Calculated properties

Br6 Ho1 In1 Sr1 (space group P-31c) | r2SCAN+rVV10 | formation energy -1.88 eV/atom
Co2 Ir3 Rh3 (space group Immm) | r²SCAN | formation energy 0.02 eV/atom
F7 Ho1 Pt1 (space group P21/c) | r²SCAN | formation energy -2.87 eV/atom
Ba1 Cd1 Ge1 Se4 (space group Ama2) | r2SCAN+rVV10 | formation energy -1.09 eV/atom
La6 N3 S2 Se1 (space group C2/m) | r²SCAN | formation energy -1.95 eV/atom
KAg5F8 (space group P1) | r²SCAN | formation energy -1.49 eV/atom
O8 Re1 Sm3 (space group P21/c) | r²SCAN | formation energy -3.10 eV/atom
2H-Gd2Co7 | r²SCAN | formation energy -0.07 eV/atom
Cs1 Rb1 S1 Se1 Si1 Te1 (space group C2/m) | r2SCAN+rVV10 | formation energy -1.11 eV/atom
Li2ScSbSe4 (space group P2/m) | r²SCAN | formation energy -1.26 eV/atom
CuAg14In (space group Amm2) | r²SCAN | formation energy 0.01 eV/atom
Ag1 Ga1 Mg1 (space group P-62m) | r²SCAN | formation energy -0.16 eV/atom
Mn5 O10 Si2 (space group P21/c) | r2SCAN+U | formation energy -2.41 eV/atom
Cu1 Ga1 Mn1 Rh1 (space group F-43m) | r²SCAN | formation energy -0.38 eV/atom
K2SrCeSe4 (space group P2/m) | r2SCAN+rVV10 | formation energy -1.89 eV/atom
K3 Sn1 Te3 (space group P21/c) | r2SCAN+rVV10 | formation energy -0.99 eV/atom
Ce1 H2 La1 Se2 (space group P-6m2) | r²SCAN | formation energy -1.71 eV/atom
As1 K1 O6 Ru1 (space group P312) | r²SCAN | formation energy -1.26 eV/atom
Na4ZnP2 (space group R-3m) | r2SCAN+rVV10 | formation energy -0.49 eV/atom
Pt7Ga3 (space group C2/m) | r²SCAN | formation energy -0.52 eV/atom
Ag3 Au12 Pt1 (space group P4/mmm) | r²SCAN | formation energy -0.04 eV/atom
Ag2 In2 S1 Te3 (space group C2) | r2SCAN+rVV10 | formation energy -0.37 eV/atom
Sc6GeSe2S3 (space group C2/m) | r²SCAN | formation energy -1.85 eV/atom
C1 Cs2 N2 (space group Immm) | r2SCAN+rVV10 | formation energy -0.61 eV/atom